An O atom (in C4H14N2OZr; bonded to H and Zr; accepting an H bond from O, donating an H bond to O) of the adsorbed product of the step O-Zr(NMe2)3* + H2O → O-Zr(NMe2)2(OH)* + HNMe2 (earlier: Zr(NMe2)4 binds at O-H and loses NMe2 as HNMe2) on a-Ta2O5 functionalized with OH at 4.7 groups/nm² (adsorbed at a surface density of 0.79 × 10¹⁴ per cm²) was studied in PBEsol ΔSCF on r2SCAN+rVV10 geometries (remark: its lab check passed, but had no case like this; one small patch, and a learned potential made the glass; the surface is metastable, as it has a lower form; one NMe2 had taken a further hydrogen beforehand, which the equation doesn't show; the product may have lower forms), where its core-level O 1s binding energy (from the vacuum level of the adsorbate-free surface, calibrated to one measured line) equals 536.04 eV and its core-level O 1s binding-energy shift (relative to the substrate's own line) equals 0.70 eV. Within RPBE//rev-vdW-DF2, adsorbed Al(CH3) on Al-terminated NiAl(100) (remark: the same calculation in rev-vdW-DF2 missed its lab check) is found to have a formation energy (against Al(s), CH4(g) and H2(g)) of -0.44 eV. An N atom (in C6H18HfN3; bonded to 2 C and Hf; one of 2 alike) of the adsorbed product of the step Hf(NMe2)4 → Hf(NMe2)3* + NMe2* on uncovered (111) face of platinum (adsorbed at a surface density of 0.94 × 10¹⁴ per cm²) was studied in RPBE ΔSCF on r2SCAN+rVV10 geometries (remark: not checked against measurements; the program warned about the relaxation's electronic state; the product may have lower forms), where its core-level N 1s binding-energy shift (relative to N bonded to 2 C and Hf in gaseous Hf(NMe2)4, after adding the adsorbate-free surface's work function) equals 0.19 eV. A Zn atom (bonded to 4 O; 2.13 Å from the defect) at an O vacancy (charge +2; the missing O was bonded to 2 In and 2 Zn; nearest metals Zn at 2.1 Å, In at 2.2 Å, In at 2.3 Å, Zn at 2.4 Å and Zn at 3.2 Å) in amorphous In-Ga-Zn oxide (In:Ga:Zn = 5:1:6) was studied in HSE06 on r2SCAN geometries (remark: such values missed their lab check; a learned potential made the glass), where its quadrupole coupling C_Q of ⁶⁷Zn equals -18.8 MHz. Within optB88-vdW//rev-vdW-DF2, Al(CH3)3* → Al(CH3)2* + CH3* on Al-terminated Al3Ti(110) with 3.6 CH3CH(CH3)O nm⁻² preadsorbed (lateral cell area: 1.4 nm²) (remark: the same calculation in rev-vdW-DF2 missed its lab check on clean surfaces' barriers; the layer rearranges into a higher form than its reference, and a lower one may exist; an adsorbed state may be short-lived; the saddle has no imaginary mode on a rigid slab) is found to have a reverse activation barrier from the separately adsorbed products of 1.06 eV. Within optB88-vdW//rev-vdW-DF2, the loss of one H atom from adsorbed CH3CH2I to the Ir(111) surface, leaving CH3CHI* and H*, at a CH2CHCH2 precoverage of 2.9 per nm² (lateral cell area: 1.03 nm²) (remark: the same calculation in rev-vdW-DF2 missed its lab check on clean surfaces' barriers; the layer rearranges into a higher form than its reference, and a lower one may exist; any barrier to entering the layer is left out) is found to have an energy of the transition state relative to the gas-phase reactant of 0.31 eV. An O atom (bonded to 1 In, 1 Ga and 1 Zn; 3.65 Å from the defect) at an O vacancy with one H 3.4 Å away (charge -1; as H on metal; the missing O was bonded to 1 Ga and 3 Zn; the metals nearest to the vacant site are Zn at 1.5 Å, Ga at 1.6 Å, Zn at 2.8 Å, Zn at 3.3 Å and Zn at 3.4 Å) in amorphous In-Ga-Zn oxide (In:Ga:Zn = 1:1:2) was studied in r2SCAN (remark: such values missed their lab check; a learned potential made the glass; metals trap two of the electrons, and in HSE06 such forms are almost never as stable as charge +1), where its quadrupole coupling C_Q of ¹⁷O equals 3.11 MHz and its field-gradient asymmetry η equals 0.80. One HF molecule in BSG dielectric containing four boron atoms per 15 silicon atoms (represented by Si30B8O72) (at one cell's bottleneck, in a ring of 6 Si, 2 B and 8 O atoms, centred 2.03 Å from the nearest atom of the undisturbed glass, closest contact H to O 1.54 Å, at the transition state) was studied in r2SCAN+rVV10 (remark: the glass is a bond-switching model), where its harmonic wavenumber of the guest with the glass held still (highest mode) equals 3400 cm-1, its harmonic wavenumber of the guest with the glass held still (2nd highest mode) equals 890 cm-1, its harmonic wavenumber of the guest with the glass held still (3rd highest mode) equals 690 cm-1, its harmonic wavenumber of the guest with the glass held still (4th highest mode) equals 330 cm-1 and its harmonic wavenumber of the guest with the glass held still (5th highest mode) equals 160 cm-1.